AgAu₅Sb₆ [C2/m] by r2SCAN → Ag 4d partial density of states at the Fermi level per eV per Ag atom 0.079, Au 5d partial density of states at the Fermi level per eV per Au atom 0.13, Sb 5s partial density of states at the Fermi level per eV per Sb atom 0.035, Sb 5p partial density of states at the Fermi level per eV per Sb atom 0.67
RbLiSnSe₂ [C2/m] by r²SCAN+rVV10 → ⟨q_Bader⟩(Rb) 0.81 e, ⟨q_Bader⟩(Li) 0.87 e, ⟨q_Bader⟩(Sn) 0.71 e, ⟨q_Bader⟩(Se) -1.19 e
Ca₅As₂OS [Cmc2₁] by r2SCAN → n(As 4s) per atom summed over filled states 1.8, band center ε_4s − E_VBM of occupied As states -9.49 eV, n(As 4p) per atom summed over filled states 5.0, band center ε_4p − E_VBM of occupied As states -1.34 eV, n(O 2p) per atom summed over filled states 5.4, band center ε_2p − E_VBM of occupied O states -3.50 eV
olivine-type CaYbInS₄ by r²SCAN+rVV10 → magnetization M 0.00 μB/atom